Calculated properties

bare cubic TaN(100), distorted, C atom (bonded to 2 O and C, and to N of the surface) of intact adsorbed EtCOOH, coverage 0.65 per nm² / PBEsol ΔSCF on r2SCAN+rVV10 geometries (remark: its lab check passed, but had no case like this; the thin slab distorts; the surface is metastable, as it has a lower form; the slab is probably too thin, so it may be 0.4 eV off; at best metastable, as a reacted form is lower) / binding energy of the C 1s photoemission line (zero at the Fermi level, calibrated using one measured line) 288.80 eV
bare α-Al2O3(0001), top Al atom (originally bonded to 3 O) carrying 3 Cl and 1 DME (the surface has 3 H on its O atoms; DME = 1,2-dimethoxyethane), 1.37 nm² cell / r2SCAN+rVV10 (remark: a state may be metastable) / QTAIM charge of the Al atom 2.52 e / total Bader charge on the ligands -2.53 e / Al atom outward displacement 2.07 Å / shortest bond length between the Al atom and the surface 1.76 Å / remaining surface coordination of the Al atom, ligands excluded 1
F⁻-induced Si–Si bond scission in the silicon model cluster SiH2(SiH3)–SiH3 in water, plus 2 explicit H2O, etchant conc. 1 M, proceeding associatively / PBE0-D3(BJ)/SMD//B3LYP-D4 (remark: this method missed its lab check; rough, as its top isn't a saddle) / ΔG‡ at 25 °C (maximum rise in G from the reactants or any prior minimum) 94.9 kJ/mol / log10 of the reaction rate per bond in 1/s from the Eyring equation at 25 °C with 1 M etchant -3.8
Ru(CO)4(a) → Ru(CO)3(a) + CO(a) on Al-terminated RuAl(100) with 5.6 adsorbed CH3 per nm², periodic surface cell of 1.07 square nanometres / rev-vdW-DF2 (remark: this method missed its lab check on clean surfaces' barriers; the layer rearranges into a higher form than its reference, and a lower one may exist) / intrinsic activation energy of the surface step, from the adsorbed reactant 0.11 eV / transition-state energy referenced to the vapour-phase reactant -1.67 eV / ΔΔE_TS (covered − clean, each vs. gas phase) 1.38 eV